When the (11-24) facet of hexagonal HfZr (P-6m2) is calculated with DFT-r2SCAN, the work function is 3.73 eV.
We ran r2SCAN's bands fitted to HSE06's (with spin-orbit coupling) on Al2GeS (I-42d) and found that its band gap of the bands used, in HSE06 with spin-orbit coupling is 1.74 eV.
We ran DFT-r2SCAN on the (0 1 0) facet of orthorhombic Y3AlS6 (Pnnm) and found that its surface energy is 0.86 J/m².
We ran a learned potential, harmonic, on a structure that the potential relaxed and DFT didn't on trigonal LaNb7O19 (P321) and found that its lowest optical phonon at Γ (negative if imaginary) by a learned potential is 13 cm⁻¹, its highest phonon at Γ without the LO shift by a learned potential is 1004 cm⁻¹, its lowest phonon among the waves that double the cell (negative if imaginary) by a learned potential is -61 cm⁻¹, its most imaginary phonon (negative, or 0 if there is none) by a learned potential is -61 cm⁻¹ and its top of the phonon spectrum by a learned potential is 1068 cm⁻¹.